First-principles data

formula	symmetry	case	theory	minimum optical phonon frequency ω_min at the Γ point (imaginary modes negative) [1/cm]
C₆H₈N₂O₂	P2₁/c	at a pressure of 4 GPa	rVV10	70.69
WCo2Ni	I-4m2	-	SevenNet-l3i5 (machine-learned potential)	131.8
MgPtSn	F4̄3m	-	HSE06	143.3
C18H8N4O2	P21/c	at 4 GPa	HSE06+D3(BJ)	42.10